Calculated properties

DFT-HSE06 gives MnSn2Te4 (space group C2/m) an electronic density of states near the Fermi level (within about 0.2 eV) of 0.287 states/eV per atom, a spin polarization near EF of 2.24 % and a highest spin magnetic moment among all atomic sites of 4.306 μ_B.
DFT-r2SCAN gives the (110) surface of HfMoSi4 (space group P4/mmm) (6.8 Å film) an electronic density of states near the Fermi level (within about 0.2 eV) of 0.601 states/eV per atom.
r2SCAN+rVV10 predicts that a (010)-oriented Ni2Ti2GeSi surface (space group Pmc21) (7.0 Å thick film) has an electronic density of states near the Fermi level (within about 0.2 eV) of 0.956 states/eV per atom.
DFT-HSE06 predicts that a (010)-oriented film of In5Ag (thickness t ≈ 13 Å) (remark: doubtful) has an electronic density of states near the Fermi level (within about 0.2 eV) of 0.373 states/eV per atom.
DFT (LDA) gives a (100)-oriented RhScLaSi2 surface (space group I-4m2) (4.2 Å thick film) (remark: doubtful) an electronic density of states near the Fermi level (within about 0.2 eV) of 0.769 states/eV per atom.
DFT-r2SCAN predicts that the (11-20) surface of FeCo3Ni4 (space group R3m) (4.9 Å film) has an electronic density of states near the Fermi level (within about 0.2 eV) of 0.880 states/eV per atom, a spin polarization near EF of -57.18 % and a highest spin magnetic moment among all atomic sites of 3.260 μ_B.
rVV10 predicts that WTaS2Se2 (space group Cm) has an electronic density of states near the Fermi level (within about 0.2 eV) of 0.498 states/eV per atom, a Hill-averaged shear modulus GH of 31.43 GPa, a Hill-averaged Young's modulus of 78.88 GPa and a polycrystalline Poisson's ratio ν (Hill average) of 0.255.
DFT-PBEsol predicts that the (110) surface of B2 ScZn (space group Pm-3m) (9.3 Å film) has an electronic density of states near the Fermi level (within about 0.2 eV) of 1.304 states/eV per atom.